Simulation summary

MgZnSi2As4 (I-4) / diffusion Monte Carlo on cohesion (with LDA's fixed nodes, against r²SCAN) / DMC correction to the cohesive energy: -0.08 eV per atom